First-principles data

Crystal	Symmetry	Case	Method	Remark	Result
HgHfF6	R-3	-	PET-MAD-S 1.6 (machine-learned potential)	doubtful: it relaxed to a cell whose proportions differ from the given one's by over 8%; without LO-TO splitting	top zone-centre optical mode 613 cm-1
Re3Si4	I4/mmm, no. 139	at 4 GPa	rSCAN	-	density of states N(E) averaged over approximately EF ± 0.2 eV 0.380 states/eV per atom